According to hybrid DFT (HSE06), the complex formed by a Ge atom occupying a Zr lattice site and the O self-interstitial in monoclinic ZrO2 has a net magnetic moment of the defect with charge +2 of 0 μ_B, a net magnetic moment of the defect with charge +1 of 1 μ_B, a net magnetic moment of the defect with charge 0 of 0 μ_B, a net magnetic moment of the defect with charge -2 of 0 μ_B and a net magnetic moment of the defect with charge -4 of 0 μ_B.